Calculated properties

| Compound | Case | Theory | Distance between the Cu-Cu neighbours that the load stretches most (at 0% strain) [Å] | Radius of the largest void, to the nearest nucleus (at 0% strain) [Å] |
|---|---|---|---|---|
| C interstitial at the Σ5 (310)[001] symmetric tilt GB in fcc Cu | 0 K tensile test normal to the grain boundary with no lateral cell relaxation, one C atom for every 0.20 nm² of boundary, 40-site bicrystal model measuring 3.6 Å in its narrowest direction with a boundary every 12 Å, original gauge length for strain taken as the clean bicrystal's length | r2SCAN meta-GGA | 2.71 | 2.1 |